First-principles data

Q: What does r2SCAN+D3(BJ) give for HfSnS2Te2 (P3m1, no. 156)?
A: The E_f is -0.84 eV atom⁻¹.